HfSeH2 (R-3m), neutral Hf vacancy, 32-atom cell by r²SCAN+rVV10 (remark: doubtful: the moment doesn't fit the electron count, so bands are partly filled on this k-mesh) -> calculated largest energy gap near the Fermi level 0.358 eV, calculated energy gap between occupied and unoccupied states 0.000 eV